DFT results

| crystal | space group | method | remark | formation energy [eV per atom] |
|---|---|---|---|---|
| ordered Ga₀.₈₇₅Al₀.₁₂₅P₀.₂₅Sb₀.₇₅ | R3m | PET-MAD-S 1.6 (machine-learned potential) | - | -0.26 |
| ordered In₀.₅Al₀.₅WO₄ | P3̄m1 | AM05 | - | -2.15 |
| SnSiO4 | P321 | vdW-DF | doubtful: it includes the strain energy of another functional's geometry | -1.91 |
| PbTi₃ | Pm3̄m | PET-OMat-S (machine-learned potential) | - | -0.04 |